First-principles data

* Ti4MnAu3 intermetallic in P4/mmm: MS0 density of states N(E) averaged over approximately E_F ± 0.2 eV 0.652 states/eV per atom, near-E_F spin polarization -0.27 %, largest local spin magnetic moment μ_spin 0.714 μ_B
* PdAu6In2 intermetallic in C2/m: PBEsol density of states N(E) averaged over approximately E_F ± 0.2 eV 0.284 states/eV per atom